{"formula": "triclinic C15H14O2", "sg": "P-1, #2", "xc": "r2SCAN+rVV10", "elastic constant (C11) [GPa]": 22.1, "elastic constant (C12) [GPa]": 5.9, "elastic constant (C13) [GPa]": 7.2, "elastic constant (C22) [GPa]": 19.1, "elastic constant (C23) [GPa]": 5.4, "elastic constant (C33) [GPa]": 29.3}
{"formula": "trigonal Ba3PuSb2O9", "sg": "P-3m1, #164", "xc": "DFT-r2SCAN", "net moment [μB per atom]": 0.00}
{"formula": "cubic HfFeRuSi", "sg": "F-43m, #216", "xc": "DFT-r2SCAN", "nearest neighbours (Fe–Si) [Å]": 2.61, "nearest neighbours (Hf–Fe) [Å]": 2.61, "nearest neighbours (Hf–Ru) [Å]": 2.61}
{"formula": "monoclinic ScPd2", "sg": "C2/m, #12", "xc": "DFT-r2SCAN", "mean Bader basin volume (Sc) [Å³]": 10.2, "mean Bader basin volume (Pd) [Å³]": 19.5}
{"formula": "monoclinic CuOF2", "sg": "C2/m, #12", "xc": "r2SCAN+rVV10 shifted to the HSE06 gap", "onset of direct absorption at 1 per μm [eV]": 3.82, "calculated onset above band gap [eV]": 0.02, "onset of direct absorption at 10 per μm [eV]": 5.69, "direct absorption at 589 nm [per μm]": 0.00, "efficiency of an ideal solar cell 0.5 μm thick by direct absorption [%]": 0.2}
{"formula": "tetragonal La2Zr2O5Se2", "sg": "I4/mmm, #139", "xc": "DFT-r2SCAN", "quadrupole coupling size (Zr) [MHz]": 19.7, "highest NQR line (Zr) [MHz]": 5.91, "field gradient Vzz (Se) [×10²¹ V/m²]": 2.81, "field gradient's asymmetry (Se)": 0.00}
{"formula": "HoCuGe", "sg": "P63/mmc", "xc": "DFT-r2SCAN", "electrons per atom (filled shells, Ho 5d)": 2.1, "band centre from the Fermi level (filled shells, Ho 5d) [eV]": -2.95, "electrons per atom (filled shells, Cu 3d)": 9.7, "band centre from the Fermi level (filled shells, Cu 3d) [eV]": -3.61, "electrons per atom (filled shells, Ge 4s)": 1.4, "band centre from the Fermi level (filled shells, Ge 4s) [eV]": -9.17}
{"formula": "cubic Cs2TlMoF6", "sg": "Fm-3m, #225", "xc": "r2SCAN+U", "energy above hull [meV/atom]": 0.0, "density [g/cm³]": 5.40, "formation energy with spin-orbit coupling [eV/atom]": -2.759, "measured": "density = 5.32 g/cm³ (elpasolite, powder)"}